First-principles data

## CuSe2 (space group P63/mmc)
r2SCAN results
orbital-resolved DOS at E_F for Cu 3d (eV⁻¹ per Cu atom): 0.35
orbital-resolved DOS at E_F for Se 4p (eV⁻¹ per Se atom): 0.52

## intermetallic AgZn7Ga4 (space group P-3m1, trigonal)
r2SCAN results
orbital-resolved DOS at E_F for Ag 4d (eV⁻¹ per Ag atom): 0.042
orbital-resolved DOS at E_F for Zn 3d (eV⁻¹ per Zn atom): 0.009
orbital-resolved DOS at E_F for Ga 4s (eV⁻¹ per Ga atom): 0.092
orbital-resolved DOS at E_F for Ga 4p (eV⁻¹ per Ga atom): 0.30

## NdRhGe2 (neodymium rhodium germanide) (space group Cmcm, orthorhombic)
r2SCAN results
orbital-resolved DOS at E_F for Nd 5d (eV⁻¹ per Nd atom): 0.60
orbital-resolved DOS at E_F for Rh 4d (eV⁻¹ per Rh atom): 0.40
orbital-resolved DOS at E_F for Ge 4s (eV⁻¹ per Ge atom): 0.048
orbital-resolved DOS at E_F for Ge 4p (eV⁻¹ per Ge atom): 0.30

## CaCo3P2 (space group C2/m)
r2SCAN results
orbital-resolved DOS at E_F for Ca 3d (eV⁻¹ per Ca atom): 0.18
orbital-resolved DOS at E_F for Co 3d (eV⁻¹ per Co atom): 0.43
orbital-resolved DOS at E_F for P 3p (eV⁻¹ per P atom): 0.17

## intermetallic La5In2Ga (space group Pbam, orthorhombic)
r2SCAN results
orbital-resolved DOS at E_F for La 5d (eV⁻¹ per La atom): 0.63
orbital-resolved DOS at E_F for La 4f (eV⁻¹ per La atom): 0.085
orbital-resolved DOS at E_F for In 5s (eV⁻¹ per In atom): 0.024
orbital-resolved DOS at E_F for In 5p (eV⁻¹ per In atom): 0.53
orbital-resolved DOS at E_F for Ga 4s (eV⁻¹ per Ga atom): 0.017
orbital-resolved DOS at E_F for Ga 4p (eV⁻¹ per Ga atom): 0.37

## YMnB (space group P4/nmm)
r2SCAN+rVV10 results
orbital-resolved DOS at E_F for Y 4d (eV⁻¹ per Y atom): 0.69
orbital-resolved DOS at E_F for Mn 3d (eV⁻¹ per Mn atom): 0.62
orbital-resolved DOS at E_F for B 2p (eV⁻¹ per B atom): 0.19

## Ba2In17 (space group R-3m)
r2SCAN results
orbital-resolved DOS at E_F for Ba 5d (eV⁻¹ per Ba atom): 0.35
orbital-resolved DOS at E_F for In 5s (eV⁻¹ per In atom): 0.12
orbital-resolved DOS at E_F for In 5p (eV⁻¹ per In atom): 0.29

## SrPt2CuSi2 (strontium platinum copper silicide) (space group P-3m1, trigonal)
r2SCAN results
orbital-resolved DOS at E_F for Sr 4d (eV⁻¹ per Sr atom): 0.26
orbital-resolved DOS at E_F for Pt 5d (eV⁻¹ per Pt atom): 0.24
orbital-resolved DOS at E_F for Cu 3d (eV⁻¹ per Cu atom): 0.14
orbital-resolved DOS at E_F for Si 3p (eV⁻¹ per Si atom): 0.34

## C2 S1 Sc4 Te1 (space group P-6m2, hexagonal)
r2SCAN results
orbital-resolved DOS at E_F for Sc 3d (eV⁻¹ per Sc atom): 0.25
orbital-resolved DOS at E_F for C 2p (eV⁻¹ per C atom): 0.029
orbital-resolved DOS at E_F for Te 5s (eV⁻¹ per Te atom): 0.002
orbital-resolved DOS at E_F for Te 5p (eV⁻¹ per Te atom): 0.28
orbital-resolved DOS at E_F for S 3p (eV⁻¹ per S atom): 0.018

## intermetallic Y2Pt9Sn (space group P4/mmm, tetragonal)
r2SCAN results
orbital-resolved DOS at E_F for Y 4d (eV⁻¹ per Y atom): 0.13
orbital-resolved DOS at E_F for Pt 5d (eV⁻¹ per Pt atom): 0.63
orbital-resolved DOS at E_F for Sn 5s (eV⁻¹ per Sn atom): 0.014
orbital-resolved DOS at E_F for Sn 5p (eV⁻¹ per Sn atom): 0.11

## intermetallic Ca2PuIr2 (space group Immm, orthorhombic)
r2SCAN results
orbital-resolved DOS at E_F for Ca 3d (eV⁻¹ per Ca atom): 0.14
orbital-resolved DOS at E_F for Pu 6d (eV⁻¹ per Pu atom): 0.33
orbital-resolved DOS at E_F for Pu 5f (eV⁻¹ per Pu atom): 0.79
orbital-resolved DOS at E_F for Ir 5d (eV⁻¹ per Ir atom): 0.33

## V6CrRh (space group Cmmm)
r2SCAN results
orbital-resolved DOS at E_F for V 3d (eV⁻¹ per V atom): 0.66
orbital-resolved DOS at E_F for Cr 3d (eV⁻¹ per Cr atom): 0.54
orbital-resolved DOS at E_F for Rh 4d (eV⁻¹ per Rh atom): 0.21

## Ba3Al2Si4 (barium aluminum silicide) (space group C2/m, monoclinic)
r2SCAN results
orbital-resolved DOS at E_F for Ba 5d (eV⁻¹ per Ba atom): 0.63
orbital-resolved DOS at E_F for Al 3p (eV⁻¹ per Al atom): 0.30
orbital-resolved DOS at E_F for Si 3p (eV⁻¹ per Si atom): 0.17

## intermetallic Pt2Ga2Bi (space group I4/mmm, tetragonal)
r2SCAN results
orbital-resolved DOS at E_F for Pt 5d (eV⁻¹ per Pt atom): 0.27
orbital-resolved DOS at E_F for Ga 4s (eV⁻¹ per Ga atom): 0.068
orbital-resolved DOS at E_F for Ga 4p (eV⁻¹ per Ga atom): 0.24
orbital-resolved DOS at E_F for Bi 6s (eV⁻¹ per Bi atom): 0.034
orbital-resolved DOS at E_F for Bi 6p (eV⁻¹ per Bi atom): 0.64

## intermetallic TaRuBe (space group P-62m, hexagonal)
r2SCAN results
orbital-resolved DOS at E_F for Ta 5d (eV⁻¹ per Ta atom): 0.26
orbital-resolved DOS at E_F for Ru 4d (eV⁻¹ per Ru atom): 0.17

## Ba2Rh2SnSi (space group P4mm)
r2SCAN+rVV10 results
orbital-resolved DOS at E_F for Ba 5d (eV⁻¹ per Ba atom): 0.60
orbital-resolved DOS at E_F for Rh 4d (eV⁻¹ per Rh atom): 0.23
orbital-resolved DOS at E_F for Sn 5s (eV⁻¹ per Sn atom): 0.012
orbital-resolved DOS at E_F for Sn 5p (eV⁻¹ per Sn atom): 0.23
orbital-resolved DOS at E_F for Si 3p (eV⁻¹ per Si atom): 0.18